Calculated properties

r2SCAN ΔSCF on r2SCAN+rVV10 geometries gives a Cl atom (in Cl2Si; bonded to Si; one of 2 alike) of the adsorbed product of the step SiCl3* → SiCl2* + Cl* (earlier: Si2Cl6 dissociates at its bond to SiCl3; SiCl3 = trichlorosilyl) on bare Si(100), with buckled dimers (p(2×2)) (coverage 0.85 per nm²) (remark: not checked against measurements; the product may have lower forms) a Cl 2p3/2 XPS chemical shift referenced to the Cl atom bonded to Si in the free Si2Cl6 molecule of -2.23 eV, an initial-state contribution to the Cl 2p3/2 core-level shift relative to Cl bonded to Si in gas-phase Si2Cl6 of -0.42 eV and an electronic relaxation part of the chlorine 2p3/2 XPS shift, referenced to Cl attached to Si in Si2Cl6 vapour of -1.81 eV.
HSE06 ΔSCF on r2SCAN geometries gives an O atom (neighbours Ga at 1.93 Å (which has 4 O), Ga at 1.93 Å (4 O), Zn at 1.99 Å (4 O), Zn at 2.16 Å (4 O); 1.76 Å from the defect) at an O vacancy (charge +2; the missing O was bonded to 1 In, 1 Ga and 2 Zn; nearest metals Ga at 2.0 Å, Zn at 2.1 Å, Zn at 2.5 Å, In at 2.7 Å and Ga at 3.5 Å) in amorphous In-Ga-Zn oxide (In:Ga:Zn = 1:3:2) (remark: not checked against measurements; a learned potential made the glass; includes a lasting rearrangement of the glass; without the cell's charged background, about 0.2 eV higher per unit of positive charge) an EB(O 1s) − ⟨EB(O 1s, defect-free film)⟩ of 1.02 eV.
r²SCAN gives a Ga atom (bonded to 4 O and 1 H; to 4 O without the defect; 1.86 Å from the defect) at interstitial H (charge -1; as H on metal; nearest metals Zn at 1.6 Å, Ga at 1.9 Å, Ga at 3.0 Å, Ga at 3.1 Å and Ga at 3.2 Å) in amorphous multicomponent oxide with In, Ga and Zn cations in a mole ratio of 1:2:1 (remark: such values missed their lab check; a learned potential made the glass; usually not the lowest form at this charge) a NQCC C_Q for Ga-71 of 17.1 MHz and an EFG asymmetry parameter η of 0.35.
PBEsol gives the band of the antisymmetric N-H stretch of hydrogen-bonded NH2 bonded to Si (one mode per cell) at the reacting site after the step N-H* + HfCl4 → N-HfCl3* + HCl on β-Si3N4(10-10) with NH2 and NH coverages of 4.5 and 4.5 nm⁻² (1.3 nm² cell) (remark: not checked against measurements; the product may have lower forms; rough, from few k-points) a sum of the two in-plane components of the infrared intensity per cell of 77 km/mol.
r2SCAN on HSE06 geometries gives B on Al's site next to interstitial N in wurtzite AlN (space group P63mc) (charge 0, spin 1/2, about Cs symmetry, nucleus: Al with 4 N at 1.88 to 1.91 Å, 4.21 Å from the atom with the most spin, mean of 2 alike) (remark: the isotropic part lacks core polarization) a ²⁷Al Fermi contact coupling A_iso of 5.75 MHz and an axial part b of the aluminum-27 hyperfine interaction (A∥ = A_iso + 2b) of 0.65 MHz.
PBEsol ΔSCF on HSE06 geometries gives a Si atom (bonded to 2 O at 1.61 to 1.68 Å, 1 N at 1.80 Å and 1 Si at 2.48 Å; 1.4 Å from the defect's centre; 0.8 Å into the amorphous SiO2 from the interface) at an O vacancy (charge 0; 1.4 Å into the amorphous SiO2 from the interface) in a stack of SiO2 on (1-100)-oriented GaN (remark: atoms' shifts narrowly missed their lab check; one small model of the interface; the frozen core made Si's shifts 12% too large in test molecules) a core-level shift (CLS) of Si 2p from its mean binding energy inside the pristine (defect-free) amorphous SiO2 of -1.27 eV, an initial-state contribution to the Si 2p core-level shift relative to the mean line position inside defect-free amorphous SiO2 of -0.16 eV and a core-hole relaxation contribution to the Si 2p chemical shift vs. the defect-free a-SiO2 interior average of -1.11 eV.
ωB97M-V/SMD//B3LYP-D4 predicts that INT1 for aqueous HF2⁻/NH4⁺-mediated Hf–O cleavage in Hf(OH)3–OHf(OH)3 (HfO2 cluster model) (3 further explicit waters, etchant at 1 mol/L, its parts already together, a path on which the metal first binds the new group; at this point: with the bond whole and a new group other than water on the metal) has a Hf(central)–O(leaving) Wiberg index of 0.45, an intrinsic atomic orbital partial charge on the central hafnium atom of 1.75 e, an IAO charge on the leaving O of -0.82 e and a Wiberg bond index (WBI) for the new Hf-F bond of 0.61.
rev-vdW-DF2 predicts that the band of the Ge-H stretch of GeH bonded to three Si (one mode per cell) at the reacting site before the step O-H* + HfCl4 → O-HfCl3* + HCl on Si0.5Ge0.5(100), with OH on each dimer's Si and H on its Ge, on alternate sides of the row (1.2 nm² cell) (remark: one random arrangement of the alloy) has an average length of the bonds undergoing the stretching vibration of 1.558 Å.
r²SCAN predicts that a Si vacancy near the interface of Hf0.5Zr0.5O2/SiO2 on Si(001) (7.2 Å into the Si from interface 1, the upper (001) face of Si against SiO2, at a site bonded to 4 Si) (remark: one site in one model; one charge is only metastable; a nearby site is lower; a lower state of another sort isn't counted; the same calculation in HSE06 missed its lab check) has a +2/+1 trap level above the silicon valence band edge of -0.29 eV.
PBEsol predicts that the band of the antisymmetric deformation of CH3 bonded to three Mo (mixed with the umbrella of CH3 bonded to three Mo; the lower in wavenumber of 2 such; one mode per cell) at the reacting site after the step GaMe3 → GaMe2* + Me* on clean Mo(110) (1.1 nm² cell) (remark: such values missed their lab check in r2SCAN+rVV10; the product may have lower forms) has a harm. freq. of 1220 cm⁻¹.
LC-ωPBE-D3(BJ)/SMD//B3LYP-D4 predicts that the H2O2-induced oxidation in water of the In–Sb linkage in an In(OH)2(H2O)–SbH2 cluster representing InSb (3 further explicit waters, etchant at 1 mol/L, multistep oxidation) (remark: this method missed its lab check; includes the metal's uptake of water; the metal may hold too few waters) has a ΔG(isolated reactants → TS2) at 25 °C (Sb-O formation, In-Sb and O-O cleavage and H transfer in TS2) of 127.0 kJ mol⁻¹.
CCSD(T)//ωB97X-D3(BJ) gives the gas-phase insertion GeCl4 + SiHCl → GeCl3SiHCl2 a molar reaction enthalpy ΔrH at T = 298 K of -233.5 kJ mol⁻¹.
HSE06 predicts that a Li substitutional on Sb in stibnite (antimony trisulfide) (on the 4c site with 6 S neighbours at a mean 2.84 Å) (remark: a lower state may be missing) has an E(0/-2) - E_VBM of 0.56 eV and an E_CBM - E(0/-2) of 1.27 eV.
ωB97X-D3(BJ) gives the transition state of the gas-phase ligand exchange TaH3Cp2 + Al(CH3)3 → TaH3(CH3)Cp + Al(CH3)2Cp (singlet path) a magnitude of the imaginary wavenumber of 116 cm⁻¹, a d(Ta–Al) of the additional bond between the reactants of 2.73 Å, a Mayer bond order (MBO) of the additional Ta–Al bond linking the reactants of 0.35, a d(H–Al) of the additional bond between the reactants of 1.72 Å, a Mayer bond order (MBO) of the additional H–Al bond linking the reactants of 0.40 and a net Hirshfeld charge on the first reactant moiety of 0.12 e.
ωB97M-V//ωB97X-D3(BJ) gives the protonolysis reaction PtF6(g) + HCl(g) → PtClF5(g) + HF(g) (remark: this method missed its lab check on activation energies; strong spin-orbit coupling is left out) a relative enthalpy of the triplet transition state for step 2 of 2 at 298 K (separated reactants = 0) of -30.3 kJ mol⁻¹.
r2SCAN+rVV10 gives the short-circuited Cr/o-ZrO2/Cr heterostructure (polar Pca2_1 phase, all layers (111)-oriented) (6 cation planes thick, bcc Cr strained to fit the film, abrupt single-domain model, polarization counted from cubic fluorite) (remark: not checked against measurements; the electrode is strained by up to 6.5%; an electrode reconstructed; sensitive to spin) an E⊥ in the film (normal to the film plane, negative if opposing P) of 2.6 MV/cm.
r2SCAN with HSE06 band edges + a polaron self-interaction correction gives a Cu substitutional on In in InAl3As4 (space group P-43m, #215) (an ordered alloy) (remark: less sure for a partly filled d or f shell; this method missed its lab check) an E(-1/-2) - E_VBM of 1.22 eV and an E_CBM - E(-1/-2) of 0.93 eV.
ωB97X-D3(BJ) predicts that the SiCl3OH + H2O → SiCl2(OH)2 + HCl TS (protolysis, gas phase) (singlet path) has an interatomic distance R(Si-Cl) of the cleaving bond of 2.57 Å, a Si-Cl Mayer bond order (breaking bond) of 0.52, an interatomic distance R(H-O) of the cleaving bond of 1.04 Å, a H-O Mayer bond order (breaking bond) of 0.70, a distance between the Si and O atoms of the bond being made of 1.79 Å and a MBO of the forming Si–O bond of 0.82.
r²SCAN gives an In atom (bonded to 6 O; 2.69 Å from the defect) at interstitial H (charge -1; as a hydroxyl; nearest metals Ga at 2.3 Å, Zn at 2.6 Å, In at 2.7 Å, Ga at 2.8 Å and In at 2.8 Å) in amorphous multicomponent oxide with In, Ga and Zn cations in a mole ratio of 3:1:2 (remark: such values missed their lab check, which had only other elements; a learned potential made the glass; it may ionize in a larger cell; metals trap two of the electrons, and in HSE06 such forms are almost never as stable as charge +1) a C_Q(¹¹⁵In) of -210 MHz and an EFG asymmetry parameter η of 0.66.
ωB97M-V/SMD//B3LYP-D4 predicts that the 1st TS for Al-N cleavage with H2PO4⁻(aq) as the etching species and the Al(OH)2(H2O)-NHAl(OH)2(H2O) cluster standing in for AlN (3 further explicit waters, etchant at 1 mol/L, a path on which the metal first binds the new group; at this point: Al-O forms) has a WBI of the forming Al–O bond of 0.20.
HSE06 on r2SCAN geometries predicts that an In atom (bonded to 5 O; to 6 O without the defect; 3.96 Å from the defect) at interstitial H (charge +1; as a hydroxyl; nearest metals Ga at 2.4 Å, In at 2.6 Å, Ga at 2.7 Å, Ga at 3.1 Å and Ga at 3.2 Å) in amorphous multicomponent oxide with In, Ga and Zn cations in a mole ratio of 3:2:1 (remark: such values missed their lab check, which had only other elements; a learned potential made the glass; includes a lasting rearrangement of the glass) has a C_Q(¹¹⁵In) of 428 MHz.
r2SCAN+rVV10//rev-vdW-DF2 gives Si3H8* dissociation to SiH3SiH2SiH2* and H* on N(CH3)2-precovered (3.7 nm⁻²), Si-terminated C54-TiSi2(111) (1.36 nm² cell) (remark: the same calculation in rev-vdW-DF2 missed its lab check on clean surfaces' barriers; an adsorbed state may be short-lived; it may split as it lands; the surface itself rearranges; the layer rearranges into a higher form than its reference, and a lower one may exist) a barrier height from the adsorbed reactant to the transition state of 1.03 eV.
r2SCAN+rVV10 predicts that the reaction ZnEt2 → ZnEt* + Et* (dissociative adsorption) on bare InAs(110) surface (1.57 nm² cell) has a zero-point vibrational energy (ZPVE) correction to the barrier height, measured from the adsorbed state of 0.00 eV, a zero-point energy correction to the transition-state energy relative to the separated reactants of -0.02 eV, a ZPE(adsorbed state before reaction) − ZPE(separated reactants) of -0.01 eV and a ZPE correction to the reaction energy, separated reactants → product of 0.01 eV.
PBEsol on HSE06 geometries gives interstitial H (charge +1; 2.3 Å into the amorphous SiO2 from the interface; nearest its centre are H at 0.0 Å, O at 1.0 Å and O at 2.0 Å) in a stack of amorphous Al2O3 on amorphous SiO2 (remark: atoms' shifts narrowly missed their lab check; one small model of the interface; includes a wider rearrangement of the stack) a defect-induced ΔEB(O 1s) (initial state, one atom 2.8 Å from the defect center, lower of 2 distinct values there) of 0.39 eV, a defect-induced O 1s XPS binding energy shift in the initial-state approximation for the one atom of the higher-valued of 2 types located 2.8 Å from the center of the defect of 0.57 eV, a defect-induced ΔEB(O 1s) (initial state, one atom 2.9 Å from the defect center, lower of 2 distinct values there) of 0.42 eV, a defect-induced O 1s XPS binding energy shift in the initial-state approximation for the one atom of the higher-valued of 2 types located 2.9 Å from the center of the defect of 0.70 eV, an initial-state Si 2p XPS shift produced by the defect at a single atomic site 3.0 Å from its center of 0.81 eV and an initial-state O 1s XPS shift produced by the defect at a single atomic site 3.2 Å from its center of 0.52 eV.
ωB97M-V/C-PCM//B3LYP-D4 predicts that the aqueous cleavage of the As-O bond of As(OH)2-OAs(OH)2 (a cluster model of the native oxide of a III-V compound of As) by OH⁻ (3 further explicit waters, etchant at 1 mol/L, associative path) (remark: this method missed its lab check; no saddle was found, so a constrained structure stands in for it; in ωB97M-V/SMD it lies below a neighboring minimum, so is no barrier from that side) has a relative free energy of TS2 at 25 °C (As-O cleavage, separated reactants taken as zero) of 2.4 kJ mol⁻¹.
HSE06 predicts that C on O's site next to Li on Ga's site in β-Ga2O3 (space group C2/m) (charge +1, spin 1/2, on the Ga site with 6 O at a mean 2.00 Å and the O site with 4 Ga at a mean 2.01 Å, about Cs symmetry, nucleus: Ga with 3 O at 1.83 to 1.84 Å and 1 C at 2.01 Å, 2.01 Å from the atom with the most spin) (remark: this charge is never the stable one; the isotropic part lacks core polarization) has an isotropic hf interaction constant a of ⁶⁹Ga of 395 MHz and a dipolar hyperfine coupling T(⁶⁹Ga) (A∥ = A_iso + 2T) of 18.4 MHz.
r²SCAN predicts that trimolybdenum silicide (space group Pm-3n, #223) (Cr3Si-type structure, in shear on (001) along [110], other stresses relaxed) has a relative volume change at 1.4% shear strain of 0.0 %, a relative volume change at 3.5% shear strain of 0.0 %, a relative volume change at 7% shear strain of 0.2 %, a relative volume change at 10.5% shear strain of 0.4 %, a relative volume change at 14% shear strain of 0.8 % and a relative volume change at 17.5% shear strain of 1.2 %.
LDA on r2SCAN+rVV10 geometries gives a free-standing (112) slab of tetragonal (P42/nmc) HfO2 with 8 cation layers (indexed on a 3.6 × 3.6 × 5.2 Å cell, with 3 HCl taken up on each face per 36 Å² cell) (remark: not checked against measurements; it may have no barrier to the lower form; only metastable) an E_surf (mean of both faces, relative to the crystal and free HCl at 0 K) of -0.63 J/m^2 and a formation energy relative to monoclinic P21/c bulk and gas-phase HCl at 0 K of -63.0 meV per cation.
TASK on r2SCAN geometries predicts that 4H-SiC (P63mc) with Pb on 2.78% of the C sites (1.3×10²¹ cm⁻³) (periodic array of neutral dopants, site beside 4 Si (hexagonal), at the undoped r2SCAN lattice, site symmetry 3m, no spin-orbit coupling) (remark: not checked against measurements; another form is close in energy, and other methods may prefer it) has a dopant scattering strength for electrons 0.40 eV from the band edge at scattering vector 0.79 Å⁻¹, as rms matrix element times cell volume of 94 eV Å³.
rev-vdW-DF2 predicts that the band of the O-H stretch of hydrogen-bonded OH bonded to two Zn (one mode per cell) at the reacting site before the step O-H* + O-SiH2(NHtBu)* → (O)2SiH2* + tBuNH2 (earlier: SiH2(NHtBu)2 binds at O-H and loses NHtBu as tBuNH2) on amorphous InGaZnO4 with 6.9 OH per nm² (1.2 nm² cell) (remark: one small patch, and a learned potential made the glass) has an average length of the bonds undergoing the stretching vibration of 0.984 Å.
DD-r2SCAN predicts that a Sn substitutional on Zn in zinc telluride (space group F-43m, #216) (net spin 1 μB at charge +1 and 0 μB at charge 0) (remark: such values missed their lab check) has an emission bandwidth at 0 K for electron capture by a center of charge +1 of 0.15 eV and a PL FWHM (0 K, hole capture, initial charge 0) of 0.14 eV.
r²SCAN gives Mg substituting for Rh at the Σ3 (112)[1-10] symmetric tilt grain boundary in RhAl with the CsCl structure (one solute atom per 0.87 nm²) (remark: not checked against measurements) a ΔW_sep per solute atom (Rice-Wang), solute at the most stable site of either fracture surface, negative for embrittlement of -1.75 eV, an areal change in separation energy caused by the solute, for the most favorable site on either fracture surface of -0.32 J/m^2 and a free-surface segregation energy ΔE_seg^FS in RhAl, relative to the solute on a substitutional bulk site, for the most stable site on either fracture surface (negative = segregation favored) of -2.88 eV.